a-HfO2 with a surface OH coverage of 6.7 per nm², reaction O-H* + HfCp(NMe2)3 → O-Hf(C5H5)(NMe2)2* + HNMe2 (HfCp(NMe2)3 = (cyclopentadienyl)tris(dimethylamido)hafnium) at a full inhibitor layer of methanesulfonic acid (bound by MeSO3H + OH* → CH3SO3* + H2O; 4.2 per nm²), less one molecule per cell,, cell footprint 1.19 nm², gas pressure set to 10 Pa / transition-state theory on HSE06-D3(BJ)//r²SCAN+rVV10 (remark: not checked against measurements; a spectator ligand has slipped on or left its metal; an unconfirmed saddle; one patch of a glass that a learned potential made; the reference layer relaxed to a lower form; with estimated vibrations) / log10 of the net rate per site in s⁻¹ at 150 °C, ignoring competing reactions -16.6 / log10 of the net rate per site in s⁻¹ at 250 °C, ignoring competing reactions -14.8 / log10 of the net rate per site in s⁻¹ at 350 °C, ignoring competing reactions -13.6
amorphous In-Ga-Zn oxide (In:Ga:Zn = 1:3:2), O atom (bonded to 1 In, 1 Ga and 1 Zn at 1.86 to 2.32 Å), defect-free, quenched sample 2 / r²SCAN with semicore states (remark: such values missed their lab check; a learned potential made the glass) / NQCC C_Q for ¹⁷O -2.56 MHz
tantalum at the Σ11 (113)[1-10] symmetric tilt boundary of body-centered cubic Mo, one solute per 0.99 nm² of GB, occupying the most loosely packed Mo site / DFT-r2SCAN (remark: this method missed its lab check) / impurity segregation energy with respect to the substitutional position in bulk Mo (negative = attractive) -0.42 eV
free-standing (-111) slab of monoclinic (P21/c) Hf0.5Zr0.5O2 with 5 cation layers, alternating Hf and Zr planes, 5 H2O adsorbed per 44 Å² cell on each surface / r²SCAN on r²SCAN+rVV10 geometries (remark: not checked against measurements) / energy with respect to the bulk monoclinic (P21/c) phase and isolated H2O at 0 K -185.2 meV per cation
amorphous oxide with a metal composition of In:Ga:Zn = 2:3:1, In atom (with a share of the trapped electrons; neighbours O at 2.07, 2.14, 2.16 and 2.21 Å; nearest metal Ga at 2.68 Å; 2.1 Å from the defect) at an O vacancy holding one H (charge -1; as H on metal; the missing O was bonded to 1 In and 2 Ga; nearest metals Ga at 1.8 Å, Ga at 1.8 Å, In at 2.1 Å, Ga at 3.6 Å and Ga at 3.6 Å) / r²SCAN ΔSCF (remark: not checked against measurements; a learned potential made the glass; it may ionize in a larger cell; metals trap two of the electrons, and in HSE06 such forms are almost never as stable as charge +1; without the cell's charged background, about 0.2 eV higher per unit of positive charge) / In 3d XPS binding energy shift vs. the mean over In atoms in the defect-free film -0.58 eV
calcium-doped ZrO2, monoclinic P21/c polymorph, 6.25% cation-site substitution, 3.12% of O sites vacant as compensation, epitaxially strained to the (111) plane of the polar phase at +2% biaxial strain, in its own lowest-energy orientation, single Zr30Ca2O62 SQS / r²SCAN+rVV10 / mean net Bader charge of Ca 1.57 e / mean net Bader charge of Zr 2.67 e / mean net Bader charge of O -1.34 e
amorphous oxide with a metal composition of In:Ga:Zn = 2:1:3, O atom (neighbours Zn at 1.89 Å (which has 3 O), Zn at 1.91 Å (4 O), Zn at 2.06 Å (4 O), Zn at 2.21 Å (5 O); 5.06 Å from the defect) at an O vacancy (charge +1; the missing O was bonded to 3 In and 1 Zn; nearest metals In at 2.3 Å, In at 2.4 Å, Zn at 2.5 Å, In at 2.8 Å and Ga at 3.0 Å) / HSE06 on r²SCAN geometries (remark: not checked against measurements; a learned potential made the glass; this form is never the stable one in HSE06) / ¹⁷O a_iso -21.5 MHz / ¹⁷O hyperfine coupling Axx (smallest-magnitude principal value) -10.2 MHz / ¹⁷O HFC tensor principal value of intermediate magnitude -10.4 MHz / largest-magnitude ¹⁷O A-tensor principal component -43.8 MHz
rutile TiO2, Al_Ti center / DFT-r2SCAN / Q_Bader(Al), q = -1 2.60 e